compound; space group; case; theory; remark; A_iso(¹¹⁵In) [MHz]; b(¹¹⁵In) (A∥ = a + 2b) [MHz]
bixbyite In2O3; Ia-3; Al on In's site next to Al on In's site, charge +1, spin 1/2, on the In site with 6 O at a mean 2.18 Å and the In site with 6 O at a mean 2.19 Å, about C1 symmetry, nucleus: In with 6 O at 2.13 to 2.25 Å, 3.88 Å from the atom with the most spin; HSE06; the isotropic part lacks core polarization; -50.5; 1.78